crystal; symmetry; system; theory; remark; result
potassium tungstate; I4̄2m; -; HSE12; -; mean electron mass 0.71 electron masses
HgZn2Se3; Cc; -; Stillinger-Weber (force field); -; bulk modulus 61 GPa
In₂YCsI₄Br₂; P1; -; r2SCAN; doubtful: this method may have relaxed the cell to another structure than the given one; mean electronic relative permittivity 3.846
InAl2N3; I-4m2; at 20 GPa; PBEsol; -; "lowest optical phonon at the zone centre (negative if imaginary) 147.8 cm⁻¹; mean lattice thermal conductivity at 300 K 104.6 W/(m K); lattice thermal conductivity across the c axis at 300 K 133.7 W/(m K); mean lattice thermal conductivity at 300 K with a single isotope of each element 105.4 W/(m K)"
SnNbSe₂; P6̄m2; -; r2SCAN; -; "lattice constant a 3.452 Å; lattice constant c 9.195 Å; density 6.465 g/cm³; mean distance to the nearest neighbour 2.680 Å; mean distance from Nb to its 6 nearest neighbours 2.595 Å"
Mg₂CaSb₂O₈; P3̄; -; PBEsol; -; energy of formation -2.0 eV per atom
ZrSc₂Zn; P4/mmm; -; PBEsol; -; "resistivity times mean free path, ρλ (mean over directions) 13.23 10⁻¹⁶ Ω m²; resistivity times mean free path, ρλ (in the basal plane) 11.74 10⁻¹⁶ Ω m²; resistivity times mean free path, ρλ (along c) 17.76 10⁻¹⁶ Ω m²; Poisson's ratio (Hill average) 0.268; longitudinal speed of sound in a polycrystal 5.183 km/s; transverse speed of sound in a polycrystal 2.920 km/s"
Cu₂Ta₃; I4/mmm; -; HISS; -; density of states within about 0.2 eV of the Fermi level 0.389 states/eV per atom